| crystal | space group | functional | remark | E_form [eV atom⁻¹] |
|---|---|---|---|---|
| ordered Mg₀.₂₅Hg₀.₇₅Se | P4̄3m | r2SCAN+rVV10 | - | -0.5 |
| Al₂Mn₄ScLaMg₂ | C222 | PBEsol | - | 0.2 |
| PbRb₂Se₂O₈ | R3̄m | LDA | - | -1.3 |
| In₂Ag₄CaSr₅ | C2/m | r2SCAN+SOC | doubtful: it includes the strain energy of another functional's geometry | -0.3 |
| TiNiCuSi2 | I-4m2 | HSE06 | - | -0.5 |
| Ba2AuSb | R-3m | PBEsol+D3 | - | -1.0 |
| In₃Ru₂Sc₃ | P6̄2m | PET-MAD-S 1.6 (machine-learned potential) | - | -0.5 |
| LiYS2 | P-3m1 | PET-OMAD-S (machine-learned potential) | - | -1.9 |
| Al₅PAs₂Sb₂ | Imm2 | PBEsol | - | -0.3 |
| TiHf₂Se₄Te₂ | P3m1 | LDA | doubtful: it includes the strain energy of another functional's geometry | -1.1 |
| Sn₃PdCa₂ | Cm | AM05 | doubtful: it includes the strain energy of another functional's geometry | -0.6 |
| SrBa₂As₂ | P3̄m1 | HSE06 | - | -1.2 |
| PbCdO₃ | R3̄ | PBEsol | - | -1.0 |
| GaIr₂YCa | Imm2 | PBEsol | - | -0.7 |
| InCuAg₄ | P3m1 | MS1 | doubtful: it includes the strain energy of another functional's geometry | 0.1 |
| InCu₃ | Pm3̄m | HSE06 | - | 0.0 |
| Al₂ZnW | I4̄m2 | r2SCAN | - | -0.1 |
| Sn₂Hg₂CaSr | P3m1 | PET-OMAD-S (machine-learned potential) | - | -0.6 |
| Bi₂Br₄ICl | Cm | MACE-MPA-0+D3(BJ) (machine-learned potential) | - | -1.0 |
| In4S4TeSe | C2/m | HSE06 | - | -0.5 |
| Zn₃MgSe₃Te | R3m | mBEEF | doubtful: it includes the strain energy of another functional's geometry | -0.8 |
| SnAu₂Sb | R3m | r2SCAN+SOC | doubtful: it includes the strain energy of another functional's geometry | 0.0 |
| AuLaSi | P6₃mc | vdW-DF2 | doubtful: it includes the strain energy of another functional's geometry | -0.6 |
| V₂MgF₆ | C2/m | r2SCAN+D3(BJ) | not the ground state | -3.2 |
| V₂TiC₂ | R3̄m | r2SCAN | - | -0.8 |
| K2PdH2 | I4/mmm | PBEsol | - | -0.2 |
| ordered Mg₀.₇₅Hg₀.₂₅O | Pmmm | r2SCAN | - | -2.2 |
| PtSe₂Cl₆ | P1̄ | PET-OMat-S+D3(BJ) (machine-learned potential) | - | -0.6 |
| AlCu₂Ba | R3̄m | LAK | - | -0.2 |
| Ga₃In₃As₄Sb₂ | P3m1 | HSE06 | doubtful: it includes the strain energy of another functional's geometry | -0.3 |
| Ga₂Ag₃ | P3̄m1 | PBEsol | - | 0.0 |
| LaNa₃O₃ | Pm3̄m | r2SCAN | - | -2.3 |